Computed values

formula  space group  case  method  remark  cell length a [Å]  lattice parameter b [Å]  lattice constant c [Å]  average bond length at the dopant site (4 nearest neighbors) [Å]  lattice volume change on a per-atom basis [%]
Bi2SrS4  Cmcm  Cl_S (next to 4 Bi), 1/16 substitution  DFT (r2SCAN)  doubtful: the cell's symmetry or starting geometry may have kept it from a lower structure  4.144  13.22  13.69  3.013  1.599